Simulation summary

1. TiCuAl2 [R3m, No. 160]: PET-OMat-S (machine-learned potential) formation energy -0.2 eV/atom
2. GeSb3 [R-3m, No. 166]: r2SCAN formation energy 0.1 eV/atom
3. NiZnGa [Amm2, No. 38]: PET-OMat-S (machine-learned potential) formation energy -0.3 eV/atom
4. Al3BN2P2 [P3m1]: optB86b-vdW formation energy -0.8 eV/atom
5. ordered Zn0.75Hg0.25S0.25Se0.25Te0.5 [Cm, No. 8]: PET-OMAD-S (machine-learned potential) formation energy -0.4 eV/atom
6. FeCo2In3Ga [C2/m, No. 12]: r2SCAN (remark: doubtful) formation energy 0.1 eV/atom
7. InNiSn [F-43m, No. 216]: r2SCAN formation energy -0.2 eV/atom
8. ordered Mg0.25Cd0.75B2 [P6/mmm, No. 191]: LDA (remark: doubtful: it includes the strain energy of another functional's geometry) formation energy 0.3 eV/atom